Simulation summary

r2SCAN run on ZnCd₃O₄ (P4̄3m, no. 215) finished: Hill shear modulus = 20.24 GPa, modulus of elasticity (Hill average) = 57.43 GPa, enthalpy of mixing ΔH_mix from the F4̄3m end members ZnO and CdO = 12.76 meV atom⁻¹, Poisson's ratio (Voigt–Reuss–Hill average) = 0.418, polycrystalline longitudinal elastic wave velocity vl = 4.731 km/s, transverse sound velocity vt of the polycrystalline aggregate = 1.772 km/s
PBEsol+D3 run on Ca₂SiCO₆ (R32, no. 155) finished: Hill shear modulus = 30.14 GPa, modulus of elasticity (Hill average) = 80.25 GPa, highest phonon frequency at q = 0 for the cell used in the calculation = 1394 cm⁻¹, enthalpy of mixing ΔH_mix from the R3̄c end members CaCO₃ and CaSiO₃ = 28.72 meV atom⁻¹, Poisson's ratio (Voigt–Reuss–Hill average) = 0.331, polycrystalline longitudinal elastic wave velocity vl = 6.508 km/s
SevenNet-l3i5 (machine-learned potential) run on diamond cubic Si (Fd3̄m, no. 227) finished: Hill shear modulus = 48.14 GPa, modulus of elasticity (Hill average) = 123.1 GPa, elastic modulus C11 = 141.9 GPa, elastic modulus C12 = 67.77 GPa, elastic modulus C44 = 57.34 GPa [expt.: shear modulus = 64 GPa (300 K), Young's modulus = 169 GPa (single crystal, bulk crystal), C11 = 167.5 GPa (diamond), C12 = 63.93 GPa (298 K), C44 = 79.6 GPa (single crystal, 298 K, adiabatic)]
MACE-MPA-0 (machine-learned potential) run on HfTi₃NbN₅ (Imm2, no. 44) finished: Hill shear modulus = 127.6 GPa, modulus of elasticity (Hill average) = 328.4 GPa, Poisson's ratio (Voigt–Reuss–Hill average) = 0.287, polycrystalline longitudinal elastic wave velocity vl = 7.400 km/s, transverse sound velocity vt of the polycrystalline aggregate = 4.047 km/s, Debye temperature from elastic constants = 616.8 K